DFT results

| Crystal | Case | Functional | Remark | Result |
|---|---|---|---|---|
| Ga2O3 in the amorphous state | Ga atom (bonded to 4 O at 1.79 to 1.93 Å) (the higher in coupling of 2 such), pristine, quenched model 6 | LAK on r2SCAN geometries | such values missed their lab check; a learned potential made the glass | quadrupole coupling C_Q of ⁷¹Ga 21.1 MHz |
| amorphous Ga-Zn oxide (Ga:Zn = 5:1) | Ga atom (bonded to 4 O; 3.14 Å from the defect) at an O vacancy with one H 2.2 Å away (charge -1; as H on metal; the missing O was bonded to 2 Ga and 1 Zn; the metals nearest to the vacant site are Ga at 1.6 Å, Ga at 1.7 Å, Zn at 2.4 Å, Ga at 3.0 Å and Ga at 3.1 Å) | LAK on r2SCAN geometries | such values missed their lab check; a learned potential made the glass; metals trap two of the electrons | quadrupole coupling C_Q of ⁷¹Ga -12.5 MHz |
| gallium zinc oxide (amorphous, 1 Ga per 1 Zn) | Ga atom (bonded to 4 O; 3.18 Å from the defect) at an O vacancy holding one H (charge +1; as H on metal; the missing O was bonded to 1 Ga and 2 Zn; nearest metals Zn at 1.6 Å, Zn at 1.9 Å, Ga at 2.8 Å, Ga at 3.2 Å and Ga at 3.4 Å) | HSE06 on r2SCAN geometries | such values missed their lab check; a learned potential made the glass; includes a lasting rearrangement of the glass | quadrupole coupling C_Q of ⁷¹Ga 22.2 MHz |
| amorphous In-Ga-Zn-O (In:Ga:Zn = 1:4:1) | Ga atom (bonded to 6 O; 3.91 Å from the defect) at interstitial H (charge +1; as a hydroxyl; nearest metals Ga at 2.4 Å, In at 2.7 Å, Ga at 3.0 Å, Zn at 3.1 Å and Ga at 3.4 Å) | LAK on r2SCAN geometries | such values missed their lab check; a learned potential made the glass | quadrupole coupling C_Q of ⁷¹Ga 17.3 MHz |
| indium gallium oxide (amorphous, 3 In per 1 Ga) | Ga atom (bonded to 4 O at 1.82 to 1.86 Å), pristine, quenched model 8 | r2SCAN with semicore states | such values missed their lab check; a learned potential made the glass; the sign means little, as η is near 1 | quadrupole coupling C_Q of ⁷¹Ga 11.1 MHz |
| amorphous In-Ga-Zn-O (In:Ga:Zn = 1:3:2) | Ga atom (bonded to 4 O; 3.36 Å from the defect) at an O vacancy holding one H (charge -1; as H on metal; the missing O was bonded to 2 Ga and 1 Zn; nearest metals Ga at 1.5 Å, Ga at 1.6 Å, Zn at 2.0 Å, Ga at 3.5 Å and Zn at 3.5 Å) | r2SCAN | such values missed their lab check; a learned potential made the glass; metals trap two of the electrons, and in HSE06 such forms are almost never as stable as charge +1 | quadrupole coupling C_Q of ⁷¹Ga -20.8 MHz; field-gradient asymmetry η 0.38 |
| amorphous In-Ga oxide (In:Ga = 1:2) | Ga atom (bonded to 4 O at 1.84 to 1.89 Å) (the lower in coupling of 2 such), defect-free, quenched sample 4 | LAK on r2SCAN geometries | such values missed their lab check; a learned potential made the glass | quadrupole coupling C_Q of ⁷¹Ga -8.1 MHz |
| amorphous In-Ga-Zn oxide (In:Ga:Zn = 3:1:1) | Ga atom (bonded to 6 O; to 5 O without the defect; 2.40 Å from the defect) at interstitial H (charge +1; as a hydroxyl; nearest metals Ga at 2.4 Å, Zn at 2.4 Å, Zn at 2.7 Å, In at 3.0 Å and In at 3.2 Å) | LAK on r2SCAN geometries | such values missed their lab check; a learned potential made the glass | quadrupole coupling C_Q of ⁷¹Ga -7.5 MHz |
| amorphous In-Ga-Zn-O (In:Ga:Zn = 1:2:1) | Ga atom (bonded to 4 O; 3.90 Å from the defect) at an O vacancy holding one H (charge -1; as H on metal; the missing O was bonded to 1 In and 2 Ga; nearest metals Ga at 1.9 Å, Ga at 1.9 Å, Zn at 3.0 Å, Ga at 3.1 Å and Ga at 3.2 Å) | LAK on r2SCAN geometries | such values missed their lab check; a learned potential made the glass; it may ionize in a larger cell; metals trap two of the electrons, and in HSE06 such forms are almost never as stable as charge +1; includes a lasting rearrangement of the glass | quadrupole coupling C_Q of ⁷¹Ga 11.6 MHz |
| amorphous In-Ga-Zn-O (In:Ga:Zn = 2:3:1) | Ga atom (bonded to 4 O; 3.94 Å from the defect) at an O vacancy with one H 2.5 Å away (charge -1; as H on metal; the missing O was bonded to 2 Ga and 1 Zn; the metals nearest to the vacant site are Ga at 1.4 Å, Zn at 1.6 Å, Ga at 2.9 Å, Ga at 3.4 Å and Zn at 3.4 Å) | LAK on r2SCAN geometries | such values missed their lab check; a learned potential made the glass; metals trap two of the electrons, and in HSE06 such forms are almost never as stable as charge +1; the sign means little, as η is near 1 | quadrupole coupling C_Q of ⁷¹Ga -7.6 MHz |
| indium gallium oxide (amorphous, 1 In per 1 Ga) | Ga atom (bonded to 4 O; 3.64 Å from the defect) at interstitial H (charge -1; as H on metal; nearest metals Ga at 1.7 Å, In at 1.8 Å, Ga at 2.7 Å, In at 3.1 Å and Ga at 3.3 Å) | r2SCAN | such values missed their lab check; a learned potential made the glass; usually not the lowest form at this charge; includes a lasting rearrangement of the glass; the sign means little, as η is near 1 | quadrupole coupling C_Q of ⁷¹Ga -21.1 MHz; field-gradient asymmetry η 0.90 |
| gallium zinc oxide (amorphous, 2 Ga per 1 Zn) | Ga atom (bonded to 4 O; 1.90 Å from the defect) at an O vacancy (charge +2; the missing O was bonded to 2 Ga and 1 Zn; nearest metals Ga at 1.9 Å, Ga at 2.1 Å, Zn at 2.5 Å, Ga at 3.4 Å and Ga at 3.5 Å) | HSE06 on r2SCAN geometries | such values missed their lab check; a learned potential made the glass | quadrupole coupling C_Q of ⁷¹Ga 17.8 MHz |
| amorphous In-Ga-Zn-O (In:Ga:Zn = 3:2:1) | Ga atom (bonded to 4 O; 3.90 Å from the defect) at interstitial H (charge -1; as H on metal; nearest metals In at 1.8 Å, Ga at 1.9 Å, Ga at 2.3 Å, In at 2.6 Å and Ga at 3.7 Å) | r2SCAN | such values missed their lab check; a learned potential made the glass; usually not the lowest form at this charge; includes a lasting rearrangement of the glass | quadrupole coupling C_Q of ⁷¹Ga 15.7 MHz; field-gradient asymmetry η 0.42 |
| melt-quenched amorphous InGaZnO4 (quench rate 3 K/ps) | Ga atom (bonded to 4 O; 2.62 Å from the defect) at interstitial H (charge +1; as a hydroxyl; nearest metals Zn at 2.3 Å, Zn at 2.4 Å, Zn at 2.5 Å, Ga at 2.6 Å and In at 2.9 Å) | HSE06 on r2SCAN geometries | such values missed their lab check; a learned potential made the glass; includes a lasting rearrangement of the glass; the sign means little, as η is near 1 | quadrupole coupling C_Q of ⁷¹Ga -20.4 MHz |
| amorphous In-Ga-Zn-O (In:Ga:Zn = 1:1:2) | Ga atom (neighbours O at 1.82, 1.83, 1.84 and 1.98 Å; nearest metal Ga at 2.78 Å; 1.79 Å from the defect) at an O vacancy (charge +2; the missing O was bonded to 1 In and 2 Ga; nearest metals Ga at 1.8 Å, In at 2.4 Å, Ga at 2.7 Å, Ga at 3.2 Å and In at 3.6 Å) | LAK on r2SCAN geometries | such values missed their lab check; a learned potential made the glass | quadrupole coupling C_Q of ⁷¹Ga 27.5 MHz; field-gradient asymmetry η 0.41 |
| gallium zinc oxide (amorphous, 1 Ga per 2 Zn) | Ga atom (bonded to 4 O at 1.81 to 1.88 Å) (the lower in coupling of 2 such), pristine, quenched model 3 | LAK on r2SCAN geometries | such values missed their lab check; a learned potential made the glass | quadrupole coupling C_Q of ⁷¹Ga -11.4 MHz |
| indium gallium oxide (amorphous, 1 In per 5 Ga) | Ga atom (bonded to 5 O; to 4 O without the defect; 3.49 Å from the defect) at interstitial H (charge +1; as a hydroxyl; nearest metals Ga at 2.3 Å, Ga at 2.5 Å, In at 2.8 Å, Ga at 2.8 Å and In at 3.3 Å) | LAK on r2SCAN geometries | such values missed their lab check; a learned potential made the glass; includes a lasting rearrangement of the glass | quadrupole coupling C_Q of ⁷¹Ga 22.9 MHz |
| gallium zinc oxide (amorphous, 1 Ga per 5 Zn) | Ga atom (bonded to 4 O at 1.82 to 1.88 Å) (the lower in coupling of 2 such), pristine, quenched model 7 | LAK on r2SCAN geometries | such values missed their lab check; a learned potential made the glass | quadrupole coupling C_Q of ⁷¹Ga 9.4 MHz |
| amorphous In-Ga-Zn-O (In:Ga:Zn = 3:1:2) | Ga atom (bonded to 4 O; to 5 O without the defect; 2.70 Å from the defect) at an O vacancy with one H 2.8 Å away (charge -1; as H on metal; the missing O was bonded to 1 In, 1 Ga and 2 Zn; the metals nearest to the vacant site are Ga at 1.5 Å, In at 1.8 Å, Zn at 2.7 Å, Zn at 2.9 Å and Zn at 3.0 Å) | r2SCAN | such values missed their lab check; a learned potential made the glass; it may ionize in a larger cell; metals trap two of the electrons, and in HSE06 such forms are almost never as stable as charge +1 | quadrupole coupling C_Q of ⁷¹Ga 20.6 MHz; field-gradient asymmetry η 0.34 |
| amorphous In-Ga-Zn-O (In:Ga:Zn = 2:1:2) | Ga atom (bonded to 4 O; 3.84 Å from the defect) at two interstitial H from a split H2 (charge 0; as one H on metal and a hydroxyl; the metals nearest to either H are In at 1.9 Å, Zn at 2.4 Å, Zn at 2.4 Å, Zn at 2.5 Å and Zn at 2.5 Å) | HSE06 on r2SCAN geometries | such values missed their lab check; a learned potential made the glass | quadrupole coupling C_Q of ⁷¹Ga -16.8 MHz |